Calculated properties

CaBa2Se3 in No. 164 by HSE → calculated smallest direct band-gap energy Eg,dir 3.18 eV, calculated Eg (with SOC) 2.58 eV, calculated direct gap Eg,dir with spin-orbit coupling included 3.05 eV
Fe2NiPt4Cu in P4mm by r²SCAN → number of electrons in occupied 3d states per Cu atom 9.7, occupied Cu 3d band centre relative to EF -2.45 eV